## monoclinic HfO2, Cu_i-S_O complex, charge -1, on the O site with 3 Hf at 2.04 to 2.14 Å
r2SCAN meta-GGA results
Bader charge of one O atom 3.6 Å from the defect center: -1.36 e
Bader charge of one Hf atom 3.8 Å from the defect center: 2.62 e
Bader charge of one Hf atom 5.0 Å from the defect center: 2.64 e
Bader charge of one Hf atom 5.2 Å from the defect center: 2.64 e
Bader charge of one O atom 5.2 Å from the defect center: -1.30 e